Calculated properties

Within r²SCAN+rVV10, atomic N adsorbed on bare GaAs(110) (coverage 0.74 per nm²) (remark: a bond of the surface opens) is found to have a deformation energy of the surface of 1.73 eV, an adsorbate-surface interaction energy E_int at the adsorbed geometry of -4.97 eV, a nonlocal dispersion contribution to the adsorption energy of -0.07 eV, a change in vibrational zero-point energy (ZPE) due to adsorption of 0.09 eV and a maximum harmonic frequency of the adsorbate of 804 cm^-1.
Within r²SCAN+rVV10, HF adsorbate on a clean NiSi(010) substrate, space group Pnma (No. 62, standard setting), b shortest (coverage 0.89 per nm², intact) (remark: the thin slab distorts; the surface is metastable, as it has a lower form; at best metastable, as a reacted form is lower in r2SCAN+rVV10) is found to have a deformation energy of the surface of 0.02 eV, an energy cost of distorting the adsorbate from its free geometry to its adsorbed geometry of 0.02 eV, an adsorbate-surface interaction energy E_int at the adsorbed geometry of -0.40 eV, a nonlocal dispersion contribution to the adsorption energy of -0.09 eV, a change in vibrational zero-point energy (ZPE) due to adsorption of 0.04 eV and a maximum harmonic frequency of the adsorbate of 3527 cm^-1.
SiH3(NEt2) adsorbed on α-quartz SiO2(0001) with 9.7 geminal silanols per nm² (coverage 0.70 per nm², intact) was studied in r²SCAN+rVV10, where its deformation energy of the surface equals 0.37 eV, its energy cost of distorting the adsorbate from its free geometry to its adsorbed geometry equals 0.09 eV, its adsorbate-surface interaction energy E_int at the adsorbed geometry equals -1.16 eV and its nonlocal dispersion contribution to the adsorption energy equals -0.34 eV.
NbCl₅/a-HfO₂ with 6.7 surface OH groups per nm² (coverage 0.84 per nm², intact) was studied in r²SCAN+rVV10 (remark: one small patch, and a learned potential made the glass; a bond of the surface opens), where its deformation energy of the surface equals 2.29 eV, its energy cost of distorting the adsorbate from its free geometry to its adsorbed geometry equals 1.57 eV, its adsorbate-surface interaction energy E_int at the adsorbed geometry equals -6.24 eV, its nonlocal dispersion contribution to the adsorption energy equals -0.38 eV, its change in vibrational zero-point energy (ZPE) due to adsorption equals 0.02 eV and its maximum harmonic frequency of the adsorbate equals 388 cm^-1.